{"formula": "A15 IrV₃", "xc": "r²SCAN0", "E_f [eV per atom]": -0.65}
{"formula": "Cl₈H₂KPd", "sg": "P1̄", "xc": "r²SCAN+rVV10 shifted to the HSE06 gap", "direct contribution to the absorption coefficient at 589 nm [per μm]": 9.2}
{"formula": "AgAu₂Pt", "sg": "Cmmm", "xc": "r2SCAN meta-GGA", "magnitude of the Au quadrupole coupling constant [MHz]": 150, "highest Au NQR frequency [MHz]": 83.1}
{"formula": "O₁₂Ru₂Y₅", "sg": "C2/m", "xc": "r2SCAN meta-GGA", "net spin moment [μB per atom]": 0.00}
{"formula": "Co₂La₅Ni", "sg": "I4/mcm", "xc": "r2SCAN meta-GGA", "average spin moment per Co atom including induced moments [μB]": 1.06}
{"formula": "CaLaPd2Pt6B2", "sg": "P6/mmm", "xc": "r2SCAN meta-GGA", "electric field gradient Vzz at Pt [×10²¹ V/m²]": -22.5, "ηQ(Pt)": 0.61, "electric field gradient Vzz at B [×10²¹ V/m²]": -0.37, "magnitude of the B quadrupole coupling constant [MHz]": 0.365, "highest B NQR frequency [MHz]": 0.183}
{"formula": "SrCa2GeN", "sg": "P4/mmm", "xc": "r2SCAN meta-GGA", "elastic anisotropy index Aᵁ": 0.13}
{"formula": "Dy₂K₂NpSe₆", "sg": "C2/m", "xc": "r²SCAN+rVV10", "Np spin moment magnitude (with SOC, without 4f moments) [μB]": 2.87}
{"formula": "La6IrS5", "sg": "C2/m", "xc": "r²SCAN+rVV10", "electric field gradient Vzz at Ir [×10²¹ V/m²]": 3.23, "ηQ(Ir)": 0.94, "magnitude of the Ir quadrupole coupling constant [MHz]": 63.8, "highest Ir NQR frequency [MHz]": 36.3}
{"formula": "Y2Ir2ZnAl", "sg": "Ibam", "xc": "r2SCAN meta-GGA", "electric field gradient Vzz at Ir [×10²¹ V/m²]": -10.0, "ηQ(Ir)": 0.23, "magnitude of the Ir quadrupole coupling constant [MHz]": 198, "highest Ir NQR frequency [MHz]": 99.7}
{"formula": "α-quartz germanium dioxide", "case": "H-P pair (Hᵢ–P_{Ge})", "xc": "HSE06 hybrid DFT", "remark": "shallow levels aren't counted", "most positive stable net charge [e]": 2}
{"formula": "C7H13Cl3HgN2", "sg": "Cc", "xc": "r²SCAN+rVV10", "electric field gradient Vzz at Hg [×10²¹ V/m²]": -30.8, "ηQ(Hg)": 0.76, "magnitude of the Hg quadrupole coupling constant [MHz]": 288, "highest Hg NQR frequency [MHz]": 158}
{"formula": "SiV₇", "sg": "I4/mmm", "xc": "r2SCAN meta-GGA", "plasma frequency [eV]": 3.37, "square root of the mean-square Fermi velocity [×10⁵ m/s]": 2.05, "resistivity–mean free path product (ρλ) [×10⁻¹⁶ Ω m²]": 9.82, "minimum plasma frequency [eV]": 2.79, "maximum plasma energy ħω_p [eV]": 3.63, "electrical resistivity times electron mean free path (ρ·λ) for transport along the best axis [×10⁻¹⁶ Ω m²]": 8.75}
{"formula": "P2O5", "sg": "Fdd2", "case": "at 300 K", "xc": "r2SCAN meta-GGA", "lattice contribution to the thermal conductivity [W/(m·K)]": 4.9, "isotopically pure lattice thermal conductivity [W/(m·K)]": 4.9, "phonon thermal conductivity κph in grains of size 100 nm [W/(m·K)]": 4.0, "lattice thermal diffusivity (D_lat) [mm²/s]": 2.5, "Cv-weighted anharmonic phonon linewidth as % of frequency": 1.3}
{"formula": "EuHgRbSe₃", "sg": "Cmcm", "xc": "r²SCAN+rVV10", "ηQ(Rb)": 0.26, "electric field gradient Vzz at Hg [×10²¹ V/m²]": -18.5, "ηQ(Hg)": 0.33}
{"formula": "Cu₃F₁₂K₄Pd", "sg": "P4₂/mmc", "xc": "r²SCAN+U", "electric field gradient Vzz at K [×10²¹ V/m²]": 0.70, "ηQ(K)": 0.12, "magnitude of the K quadrupole coupling constant [MHz]": 1.01, "highest K NQR frequency [MHz]": 0.508}
{"formula": "Y3Fe2CoNi6", "sg": "R-3m", "xc": "r2SCAN meta-GGA", "maximum ρλ over the transport axes [×10⁻¹⁶ Ω m²]": 28.3, "charge-current spin polarization Pj [%]": 58}
{"formula": "RbK2CrF8", "sg": "P2/m", "xc": "r²SCAN+U", "DOS effective mass md* of the conduction band [m0]": 15, "conduction-band effective DOS at room temperature [per cm³]": 1.5e+21, "energy of the next same-spin conduction band above the lowest conduction band [eV]": 0.00, "absolute energy difference between the majority- and minority-spin conduction band edges [eV]": 0.03, "valence-band hole effective mass [m0]": 34, "valence-band density-of-states effective mass [m0]": 17}
{"formula": "ordered BaHf₀.₅Ti₀.₅O₃", "sg": "P4mm", "case": "Hf-on-Ba antisite defect (Hf_{Ba}), defect formation energy minimized over growth conditions", "xc": "r²SCAN with HSE06 band edges", "remark": "further charges may be stable", "defect formation energy at the valence band maximum (q = +1) [eV]": -0.46}
{"formula": "Ag₅SbS₄(010) [Cmc2₁]/PbSe(111) [Fm3̄m] interface", "xc": "r²SCAN+rVV10 with HSE06 band edges", "remark": "this method missed its lab check", "conduction-band edge of Ag₅SbS₄ above that of PbSe [eV]": -0.26}
{"formula": "Br₅CuHgTl₂", "sg": "Cmc2₁", "xc": "r²SCAN+rVV10", "electric field gradient Vzz at Hg [×10²¹ V/m²]": -8.63, "ηQ(Hg)": 0.58}
{"formula": "K2EuCuCl6", "sg": "P-1", "xc": "r²SCAN+U+rVV10", "magnitude of the Cu quadrupole coupling constant [MHz]": 36.3, "highest Cu NQR frequency [MHz]": 18.2}
{"formula": "IrSi₃Sr", "sg": "I4mm", "xc": "r2SCAN meta-GGA", "electric field gradient Vzz at Ir [×10²¹ V/m²]": -5.41, "ηQ(Ir)": 0.00}
{"formula": "Fm-3m PbSe(110) on P-43m Cu3NbS4(110)", "xc": "r²SCAN+rVV10 with HSE06 band edges", "remark": "this method missed its lab check", "conduction-band edge of PbSe above that of Cu₃NbS₄ [eV]": -1.51}
{"formula": "O₁₄P₄Rh₂Sr", "sg": "P1̄", "xc": "r2SCAN meta-GGA", "vibrational entropy at 50 K [J/(mol K)]": 21}
{"formula": "PbTiO₃(100) [P4mm]/Pb₂ZrTiO₆(110) [I4mm] [perovskite (100)] interface", "xc": "r²SCAN+rVV10 with HSE06 band edges", "valence-band edge of PbTiO₃ above that of Pb₂ZrTiO₆ [eV]": 0.10, "conduction-band edge of PbTiO₃ above that of Pb₂ZrTiO₆ [eV]": -0.17}
{"formula": "CoIr", "sg": "I4₁/amd", "case": "193Ir Mössbauer resonance", "xc": "r2SCAN meta-GGA", "quadrupole splitting ΔEQ of Ir [mm/s]": -0.38, "electric field gradient Vzz at Ir [×10²¹ V/m²]": -2.48, "ηQ(Ir)": 0.00}
{"formula": "CrV₃W₂", "sg": "Cmmm", "xc": "r²SCAN + spin-orbit coupling", "μ_orb of W (spins ∥ a) [μB]": -0.004, "μ_orb of Cr (spins ∥ a) [μB]": -0.016}
{"formula": "Au₂CaGa₂Zr", "sg": "P6̄m2", "case": "197Au Mössbauer resonance", "xc": "r2SCAN meta-GGA", "quadrupole splitting ΔEQ of Au [mm/s]": 4.18, "electric field gradient Vzz at Au [×10²¹ V/m²]": 39.4, "ηQ(Au)": 0.00}
{"formula": "Au₂Pd₉Pt", "sg": "P4/mmm", "case": "197Au Mössbauer resonance", "xc": "r2SCAN meta-GGA", "quadrupole splitting ΔEQ of Au [mm/s]": 0.12, "electric field gradient Vzz at Au [×10²¹ V/m²]": 1.16, "ηQ(Au)": 0.00}
{"formula": "beta-vanadium pentoxide", "case": "substitutional Mo on the vanadium site (Mo_{V}), Wyckoff position 2e at (0.74, 0.25, 0.22), chemical potentials fixed by the host's decomposition products", "xc": "r²SCAN+rVV10 with HSE06 band edges", "remark": "further charges may be stable", "defect formation energy at the valence band maximum (q = +1) [eV]": -2.28}
{"formula": "Li2MgSi", "sg": "P-43m", "xc": "r2SCAN meta-GGA", "electron polaron mass [m0]": 0.59}